First-principles data

According to DFT-r2SCAN, an In atom (bonded to 5 O; 3.74 Å from the defect) at an O vacancy holding one H (charge +1; as H on metal; the missing O was bonded to 3 Ga and 1 Zn; nearest metals Ga at 2.1 Å, Zn at 2.2 Å, Ga at 2.4 Å, Ga at 2.5 Å and Ga at 3.1 Å) in low-density amorphous InGaZnO4 (5.53 g/cm³) (remark: such values missed their lab check, which had only other elements; a learned potential made the glass; the structure isn't a minimum in HSE06) has a quadrupole coupling C_Q of ¹¹⁵In of 242 MHz and a field-gradient asymmetry η of 0.87.

According to LAK on r2SCAN geometries, an In atom (bonded to 4 O; to 5 O without the defect; 2.75 Å from the defect) at an O vacancy holding two H (charge +2; as one H on metal and a hydroxyl; the missing O was bonded to 4 In; nearest metals In at 2.0 Å, In at 2.1 Å, In at 2.7 Å, In at 2.8 Å and In at 3.8 Å) in amorphous form of In2O3 (remark: such values missed their lab check, which had only other elements; a learned potential made the glass) has a quadrupole coupling C_Q of ¹¹⁵In of 253 MHz.

According to DFT-r2SCAN, an In atom (bonded to 5 O; 3.38 Å from the defect) at interstitial H (charge +1; as a hydroxyl; nearest metals Zn at 2.4 Å, In at 2.5 Å, Ga at 2.5 Å, Ga at 2.5 Å and Zn at 2.6 Å) in In-Ga-Zn oxide (amorphous, 2:1:2 metal atomic ratio) (remark: such values missed their lab check, which had only other elements; a learned potential made the glass) has a quadrupole coupling C_Q of ¹¹⁵In of -232 MHz and a field-gradient asymmetry η of 0.71.

At the DFT-r2SCAN level, an In atom (bonded to 6 O; 3.72 Å from the defect) at interstitial H (charge -1; as H on metal; nearest metals Zn at 1.7 Å, Ga at 1.9 Å, Ga at 2.5 Å, Ga at 2.8 Å and Zn at 3.1 Å) in In-Ga-Zn oxide (amorphous, 1:2:1 metal atomic ratio) (remark: such values missed their lab check, which had only other elements; a learned potential made the glass; usually not the lowest form at this charge; includes a lasting rearrangement of the glass) shows a quadrupole coupling C_Q of ¹¹⁵In of 295 MHz and a field-gradient asymmetry η of 0.66.

At the HSE06 on r2SCAN geometries level, an In atom (bonded to 5 O at 2.08 to 2.23 Å) (the higher in coupling of 2 such) in amorphous In-Ga-Zn oxide (In:Ga:Zn = 10:1:1) (defect-free, quenched sample 4) (remark: such values missed their lab check, which had only other elements; a learned potential made the glass) shows a quadrupole coupling C_Q of ¹¹⁵In of 287 MHz.

According to HSE06 on r2SCAN geometries, an In atom (bonded to 5 O; to 6 O without the defect; 2.13 Å from the defect) at an O vacancy holding one H (charge -1; as H on metal; the missing O was bonded to 1 In, 1 Ga and 2 Zn; nearest metals In at 1.4 Å, In at 2.1 Å, In at 2.1 Å, Zn at 3.0 Å and Ga at 3.4 Å) in In-Ga-Zn oxide (amorphous, 4:2:3 metal atomic ratio) (remark: such values missed their lab check, which had only other elements; a learned potential made the glass; metals trap two of the electrons, and in HSE06 such forms are almost never as stable as charge +1; the sign means little, as η is near 1) has a quadrupole coupling C_Q of ¹¹⁵In of 267 MHz.

According to LAK on r2SCAN geometries, an In atom (bonded to 5 O at 2.03 to 2.22 Å) in In-Ga-Zn oxide (amorphous, 1:1:2 metal atomic ratio) (undefected host, quenched structure no. 3) (remark: such values missed their lab check, which had only other elements; a learned potential made the glass) has a quadrupole coupling C_Q of ¹¹⁵In of 346 MHz.

At the LAK on r2SCAN geometries level, an In atom (bonded to 5 O; 3.48 Å from the defect) at an O vacancy holding one H (charge -1; as H on metal; the missing O was bonded to 2 In and 2 Ga; nearest metals Ga at 2.0 Å, In at 2.2 Å, In at 2.4 Å, Ga at 2.5 Å and Ga at 3.3 Å) in a-InGaO (In:Ga = 3:1) (remark: such values missed their lab check, which had only other elements; a learned potential made the glass; it may ionize in a larger cell; metals trap two of the electrons, and in HSE06 such forms are almost never as stable as charge +1; includes a lasting rearrangement of the glass) shows a quadrupole coupling C_Q of ¹¹⁵In of -235 MHz.

According to DFT-r2SCAN, an In atom (bonded to 6 O; 3.06 Å from the defect) at interstitial H (charge -1; as H on metal; nearest metals Ga at 1.5 Å, In at 1.9 Å, In at 3.1 Å, Ga at 3.2 Å and Ga at 3.2 Å) in a-InGaO (In:Ga = 1:1) (remark: such values missed their lab check, which had only other elements; a learned potential made the glass; usually not the lowest form at this charge) has a quadrupole coupling C_Q of ¹¹⁵In of 293 MHz and a field-gradient asymmetry η of 0.48.

According to DFT-r2SCAN, an In atom (bonded to 5 O; to 6 O without the defect; 3.98 Å from the defect) at an O vacancy holding two H (charge +2; as one H on metal and a hydroxyl; the missing O was bonded to 3 In and 1 Ga; nearest metals In at 2.2 Å, In at 2.2 Å, In at 2.3 Å, Ga at 2.4 Å and In at 3.1 Å) in In-Ga-Zn oxide (amorphous, 4:1:1 metal atomic ratio) (remark: such values missed their lab check, which had only other elements; a learned potential made the glass; the sign means little, as η is near 1) has a quadrupole coupling C_Q of ¹¹⁵In of 236 MHz and a field-gradient asymmetry η of 0.99.

According to DFT-r2SCAN, an In atom (bonded to 4 O; to 5 O without the defect; 2.70 Å from the defect) at an O vacancy (charge +2; the missing O was bonded to 3 In and 1 Ga; nearest metals Ga at 2.1 Å, In at 2.5 Å, In at 2.5 Å, In at 2.7 Å and In at 3.3 Å) in In-Ga-Zn oxide (amorphous, 3:1:1 metal atomic ratio) (remark: such values missed their lab check, which had only other elements; a learned potential made the glass) has a quadrupole coupling C_Q of ¹¹⁵In of 263 MHz and a field-gradient asymmetry η of 0.40.

At the HSE06 on r2SCAN geometries level, an In atom (bonded to 5 O at 1.97 to 2.26 Å) in amorphous In-Ga-Zn oxide (In:Ga:Zn = 1:1:4) (defect-free, quenched sample 1) (remark: such values missed their lab check, which had only other elements; a learned potential made the glass) shows a quadrupole coupling C_Q of ¹¹⁵In of -279 MHz.

At the DFT-r2SCAN level, an In atom (bonded to 4 O; to 5 O without the defect; 3.93 Å from the defect) at an O vacancy holding one H (charge -1; as H on metal; the missing O was bonded to 1 In and 2 Ga; nearest metals Ga at 1.7 Å, In at 1.8 Å, Ga at 2.3 Å, Ga at 3.2 Å and Ga at 3.3 Å) in In-Ga-Zn oxide (amorphous, 1:4:1 metal atomic ratio) (remark: such values missed their lab check, which had only other elements; a learned potential made the glass; metals trap two of the electrons, and in HSE06 such forms are almost never as stable as charge +1) shows a quadrupole coupling C_Q of ¹¹⁵In of 320 MHz and a field-gradient asymmetry η of 0.46.

At the LAK on r2SCAN geometries level, an In atom (bonded to 5 O; 3.60 Å from the defect) at interstitial H (charge -1; as H on metal; nearest metals Zn at 1.6 Å, In at 2.1 Å, In at 3.1 Å, In at 3.6 Å and Zn at 3.6 Å) in a-InZnO (In:Zn = 2:1) (remark: such values missed their lab check, which had only other elements; a learned potential made the glass; usually not the lowest form at this charge) shows a quadrupole coupling C_Q of ¹¹⁵In of -190 MHz.

According to LAK on r2SCAN geometries, an In atom (bonded to 6 O; 3.74 Å from the defect) at an O vacancy holding two H (charge 0; as two H on metals; the missing O was bonded to 2 In, 1 Ga and 1 Zn; nearest metals Zn at 1.9 Å, Ga at 2.1 Å, In at 2.5 Å, In at 3.1 Å and In at 3.6 Å) in amorphous In-Ga-Zn oxide (In:Ga:Zn = 3:2:1) (remark: such values missed their lab check, which had only other elements; a learned potential made the glass) has a quadrupole coupling C_Q of ¹¹⁵In of 129 MHz.

At the DFT-r2SCAN level, an In atom (bonded to 5 O and 1 H; to 6 O without the defect; 1.95 Å from the defect) at an O vacancy holding one H (charge +1; as H on metal; the missing O was bonded to 2 In and 1 Zn; nearest metals Zn at 1.8 Å, In at 2.0 Å, In at 2.3 Å, In at 3.3 Å and Zn at 3.5 Å) in In-Ga-Zn oxide (amorphous, 2:1:3 metal atomic ratio) (remark: such values missed their lab check, which had only other elements; a learned potential made the glass) shows a quadrupole coupling C_Q of ¹¹⁵In of 228 MHz and a field-gradient asymmetry η of 0.36.

According to DFT-r2SCAN, an In atom (bonded to 6 O; 3.97 Å from the defect) at an O vacancy holding one H (charge -1; as H on metal; the missing O was bonded to 3 In and 1 Zn; nearest metals In at 1.7 Å, In at 2.1 Å, In at 2.5 Å, In at 2.7 Å and Zn at 3.7 Å) in In-Ga-Zn oxide (amorphous, 3:1:2 metal atomic ratio) (remark: such values missed their lab check, which had only other elements; a learned potential made the glass; it may ionize in a larger cell; metals trap two of the electrons, and in HSE06 such forms are almost never as stable as charge +1) has a quadrupole coupling C_Q of ¹¹⁵In of -264 MHz and a field-gradient asymmetry η of 0.09.

At the HSE06 on r2SCAN geometries level, an In atom (with a share of the trapped electrons; neighbours O at 2.11, 2.21, 2.27 and 2.27 Å; nearest metal Ga at 2.58 Å; 4.55 Å from the defect) at interstitial H (charge -1; as a hydroxyl; nearest metals Zn at 2.4 Å, Ga at 2.5 Å, In at 2.5 Å, In at 3.0 Å and Ga at 3.2 Å) in In-Ga-Zn oxide (amorphous, 2:2:1 metal atomic ratio) (remark: such values missed their lab check, which had only other elements; a learned potential made the glass; it may ionize in a larger cell; metals trap two of the electrons, and in HSE06 such forms are almost never as stable as charge +1) shows a quadrupole coupling C_Q of ¹¹⁵In of -360 MHz and a field-gradient asymmetry η of 0.47.

According to LAK on r2SCAN geometries, an In atom (bonded to 6 O at 2.07 to 2.33 Å) in In-Ga-Zn oxide (amorphous, 2:1:1 metal atomic ratio) (undefected host, quenched structure no. 2) (remark: such values missed their lab check, which had only other elements; a learned potential made the glass) has a quadrupole coupling C_Q of ¹¹⁵In of 199 MHz.

At the HSE06 on r2SCAN geometries level, an In atom (bonded to 5 O; 3.69 Å from the defect) at interstitial H (charge -1; as H on metal; nearest metals Zn at 1.7 Å, In at 1.8 Å, Zn at 2.7 Å, Zn at 2.8 Å and Zn at 2.8 Å) in a-InZnO (In:Zn = 1:1) (remark: such values missed their lab check, which had only other elements; a learned potential made the glass; usually not the lowest form at this charge; the sign means little, as η is near 1) shows a quadrupole coupling C_Q of ¹¹⁵In of 268 MHz.

At the DFT-r2SCAN level, an In atom (bonded to 5 O; to 6 O without the defect; 2.51 Å from the defect) at an O vacancy holding one H (charge +1; as H on metal; the missing O was bonded to 3 In and 1 Zn; nearest metals In at 2.0 Å, In at 2.4 Å, In at 2.5 Å, Zn at 2.9 Å and In at 3.4 Å) in amorphous In-Ga-Zn oxide (In:Ga:Zn = 5:1:3) (remark: such values missed their lab check, which had only other elements; a learned potential made the glass; the structure isn't a minimum in HSE06) shows a quadrupole coupling C_Q of ¹¹⁵In of -96 MHz and a field-gradient asymmetry η of 0.39.